formula  space group  case  method  result
Mg$_2$AsH  R$\bar{3}$m, No. 166  -  DFT (PBEsol)  N(E) within ~0.2 eV of E$_F$ 0.078 states/eV per atom
MoNiGa  I4mm, No. 107  -  r2SCAN meta-GGA  N(E) within ~0.2 eV of E$_F$ 0.639 states/eV per atom; average band velocity magnitude at E$_F$ 3.855 10⁵ m/s; Drude ħω_p (rms average over x, y and z) 5.003 eV; ab-plane unscreened plasma frequency 5.371 eV; free-carrier plasma energy in the c direction 4.170 eV; direction-averaged resistivity scaling figure of merit (ρ$_{0λ}$) 9.643 10⁻¹⁶ Ω m²
Ag$_2$CdVTe$_4$  I$\bar{4}$2m, No. 121  -0.5% uniaxial strain along [001]  DFT-LDA  N(E) within ~0.2 eV of E$_F$ 0.419 states/eV per atom; spin polarisation of the electronic states near the Fermi level 96.67 %; maximum local spin moment 1.153 Bohr magnetons
Pd$_2$AgAs  Fm$\bar{3}$m, No. 225  -  rVV10  N(E) within ~0.2 eV of E$_F$ 0.468 states/eV per atom; average band velocity magnitude at E$_F$ 5.878 10⁵ m/s
TiTa$_4$  R$\bar{3}$m, No. 166  -  WC  N(E) within ~0.2 eV of E$_F$ 1.560 states/eV per atom
Rh$_2$Co$_3$Ni  C2/m, No. 12  +2% uniaxial strain along [001]  r2SCAN meta-GGA  N(E) within ~0.2 eV of E$_F$ 0.844 states/eV per atom; spin polarisation of the electronic states near the Fermi level -58.29 %; maximum local spin moment 2.092 Bohr magnetons; strain energy per atom 2.628 meV/atom; axial stress under uniaxial loading (tensile positive) 3.663 GPa
La$_3$Zn$_2$Sn  P4/mmm, No. 123  on the lattice of La3Zn2Al  r2SCAN meta-GGA  N(E) within ~0.2 eV of E$_F$ 0.850 states/eV per atom; Drude ħω_p (rms average over x, y and z) 3.631 eV; ab-plane unscreened plasma frequency 3.792 eV; free-carrier plasma energy in the c direction 3.285 eV; direction-averaged resistivity scaling figure of merit (ρ$_{0λ}$) 17.94 10⁻¹⁶ Ω m²; resistivity–mean free path product in the basal plane 17.04 10⁻¹⁶ Ω m²
La$_2$Ag$_2$SiGa  P3m1, No. 156  -  optB88-vdW  N(E) within ~0.2 eV of E$_F$ 0.698 states/eV per atom
Sc$_2$IrAg  Fm$\bar{3}$m, No. 225  on the lattice of Sc2IrCu  LAK  N(E) within ~0.2 eV of E$_F$ 0.479 states/eV per atom; average band velocity magnitude at E$_F$ 5.303 10⁵ m/s
HfScCoNi  Amm2, No. 38  -  DFT-LDA  N(E) within ~0.2 eV of E$_F$ 0.799 states/eV per atom; average band velocity magnitude at E$_F$ 3.138 10⁵ m/s
HfW$_2$AlN$_4$  P3m1, No. 156  on the lattice of NbW2AlN4  r²SCAN+SOC  N(E) within ~0.2 eV of E$_F$ 0.519 states/eV per atom
Sn$_3$Ge$_2$C  I$\bar{4}$m2, No. 119  +2% uniaxial strain along [001]  DFT-LDA  N(E) within ~0.2 eV of E$_F$ 0.172 states/eV per atom; strain energy per atom 2.088 meV/atom; axial stress under uniaxial loading (tensile positive) 1.460 GPa
YPd$_3$Ga$_4$  P4/mmm, No. 123  -  r2SCAN meta-GGA  N(E) within ~0.2 eV of E$_F$ 0.458 states/eV per atom
Y$_4$PdZn$_2$Al  R$\bar{3}$m, No. 166  -  r²SCAN+D3(BJ)  N(E) within ~0.2 eV of E$_F$ 0.565 states/eV per atom
W$_2$RuCu  Cmmm, No. 65  -  DFT (PBEsol)  N(E) within ~0.2 eV of E$_F$ 0.580 states/eV per atom; isotropic shear modulus μ (Hill approximation) 119.8 GPa; polycrystalline Young's modulus (Hill) 316.0 GPa; Drude ħω_p (rms average over x, y and z) 5.948 eV; direction-averaged resistivity scaling figure of merit (ρ$_{0λ}$) 8.970 10⁻¹⁶ Ω m²; polycrystalline Poisson's ratio ν (Hill average) 0.319
SrLa$_2$AlN  P4/mmm, No. 123  -  r2SCAN meta-GGA  N(E) within ~0.2 eV of E$_F$ 0.524 states/eV per atom; Drude ħω_p (rms average over x, y and z) 2.000 eV; ab-plane unscreened plasma frequency 1.972 eV; free-carrier plasma energy in the c direction 2.055 eV; direction-averaged resistivity scaling figure of merit (ρ$_{0λ}$) 36.42 10⁻¹⁶ Ω m²; resistivity–mean free path product in the basal plane 37.21 10⁻¹⁶ Ω m²
SrMgAu$_2$Al$_2$  P$\bar{3}$m1, No. 164  -  r²SCAN+SOC  N(E) within ~0.2 eV of E$_F$ 0.325 states/eV per atom
Pd4Zn2AgSn  P4/mmm  on the lattice of Pd4Zn2InSn  r²SCAN+SOC  N(E) within ~0.2 eV of E$_F$ 0.384 states/eV per atom
LaCu$_4$Ga  Cmmm, No. 65  -  r2SCAN meta-GGA  N(E) within ~0.2 eV of E$_F$ 0.460 states/eV per atom; Drude ħω_p (rms average over x, y and z) 5.072 eV; direction-averaged resistivity scaling figure of merit (ρ$_{0λ}$) 11.50 10⁻¹⁶ Ω m²
HfV$_4$W  F$\bar{4}$3m, No. 216  -  DFT-LDA  N(E) within ~0.2 eV of E$_F$ 1.551 states/eV per atom
Hf$_2$CO  P4/nmm, No. 129  on the lattice of Hf2CN  HSE06 hybrid DFT  N(E) within ~0.2 eV of E$_F$ 0.275 states/eV per atom
HfTe$_2$  P6$_3$mc, No. 186  at 4.5 GPa  LDA+SOC  N(E) within ~0.2 eV of E$_F$ 0.340 states/eV per atom
V2Sn  I4/mmm  -  DFT-LDA  N(E) within ~0.2 eV of E$_F$ 0.706 states/eV per atom; average band velocity magnitude at E$_F$ 3.131 10⁵ m/s
CrIr$_5$  Cmmm, No. 65  on the lattice of CrCu5  SOGGA  N(E) within ~0.2 eV of E$_F$ 0.732 states/eV per atom